Computed values

With r2SCAN, we obtain for a film with its surfaces parallel to the (100) planes of InNi2Lu2 (around 7 angstroms thick, outermost lutetium swapped out for yttrium) a work function Φ of 3.06 eV.
With r2SCAN, we obtain for a (10-10) slab of InCuSc (P-62m) (t_film = 19.0 Å) a work function Φ of 3.77 eV.
With LDA, we obtain for a (001) slab of Ni3P (Cmcm) (t_film = 6.6 Å) a work function Φ of 4.34 eV.
With PBEsol, we obtain for a (100) slab of RhRuSrP2 (I-4m2) (t_film = 3.9 Å) a work function Φ of 4.54 eV.
With PBEsol+D3(BJ), we obtain for a (010) slab of Ag2Te3 (Immm) (t_film = 4.3 Å) a work function Φ of 4.16 eV.
With PBEsol, we obtain for a (001) slab of Ni4Mg2C (I41/amd) (t_film = 5.6 Å) a work function Φ of 4.17 eV.
With mTASK, we obtain for a (0001) slab of Ga2Pt2Rh (P-3m1) (t_film = 10.4 Å) (remark: doubtful) a work function Φ of 4.48 eV.
With HSE06, we obtain for a (001) slab of Ga3Pd2Mg2 (C2/m) (t_film = 6.2 Å) a work function Φ of 4.05 eV.
Calculations on the (11-20) surface of Mn2AsSb (P-6m2) (3.7 Å film) with v2-sregTM yield a work function Φ of 4.65 eV.
With r²SCAN+rVV10, we obtain for a (11-20) slab of Ni2CoFe (P-3m1) (t_film = 6.2 Å) a work function Φ of 4.32 eV.
Calculations on a (110) slab of CuPdYLa (F-43m) (t_film = 7.5 Å) with r²SCAN+SOC yield a work function Φ of 2.97 eV.
With HSE06, we obtain for the (100) surface of YNiAl2 (Cmmm) (8.3 Å film) a work function Φ of 4.13 eV.
Calculations on the (110) surface of Ti2TaMn (P4/mmm) (8.4 Å film) with optB88-vdW yield a work function Φ of 4.65 eV.
Calculations on a (100) slab of Al3Ag (P4/nmm) (t_film = 8.6 Å) with PBEsol yield a work function Φ of 4.13 eV.
With r2SCAN, we obtain for a film with its surfaces parallel to the (10-10) planes of Cd2Pr (around 9 angstroms thick, outermost cadmium swapped out for lithium) a work function Φ of 3.38 eV.
Calculations on a (10-10) slab of AgAu2RhSc4 (R-3m) (t_film = 5.4 Å) with r2SCAN yield a work function Φ of 3.40 eV.